Calculated properties

orthorhombic Mo2N4TaW [Pmm2, No. 25] by PET-OMAD-S (machine-learned potential) => formation energy -0.70 eV per atom
GaSn4 [Ccce] by LAK (remark: doubtful) => density of electronic states g(E) within roughly 0.2 eV on either side of the Fermi level 0.499 states/eV per atom
PtPdSi2 [Pmc21] by GGA-PBEsol => density of electronic states g(E) within roughly 0.2 eV on either side of the Fermi level 0.254 states/eV per atom
Mo2SSe3, sheet, -3% uniaxial strain along a shortest lattice vector by Stillinger-Weber (force field) => E_strain 8.956 meV/atom, 2D uniaxial stress σ (positive in tension) -3.139 N/m